Compound, Space group, System, Theory, Remark, E − E(FM start) [meV per Ni atom]
L10 PtNi, P4/mmm, spin polarization neglected, DFT (r2SCAN), doubtful: it includes the strain energy of another functional's geometry, 129.4
orthorhombic nickel(II) tungstate, Cmmm, AFM stacking of FM (001) layers, DFT-LDA, doubtful: it includes the strain energy of another functional's geometry, 39.78
orthorhombic Ag₂NiPd, Pmmm, AFM stacking of FM (010) layers, DFT (PBEsol), doubtful: it includes the strain energy of another functional's geometry, 3.92
nickel(II) orthosilicate spinel, -, spin polarization neglected, PBEsol+U, doubtful: it includes the strain energy of another functional's geometry, 2169
orthorhombic PdNi₃, Pmmn, spin polarization neglected, rVV10, doubtful: it includes the strain energy of another functional's geometry, 66.18
orthorhombic NiSrO₂, Cmcm, spin polarization neglected, DFT (r2SCAN), doubtful: it includes the strain energy of another functional's geometry, -0.55
rhombohedral Ni₄Pd₃, R3m, spin polarization neglected, revPBE, doubtful: it includes the strain energy of another functional's geometry, 82.20
nickel, -, AFM stacking of FM (111) layers, WC, doubtful: it includes the strain energy of another functional's geometry, 57.21
orthorhombic Ni₆PtPd, Pmm2, spin polarization neglected, DFT-LDA, doubtful: it includes the strain energy of another functional's geometry, 43.61
rhombohedral Ni₃Zn₂O₅, R3̄m, AFM stacking of FM (112̄0) layers, PBEsol+U, doubtful: it includes the strain energy of another functional's geometry, 4.93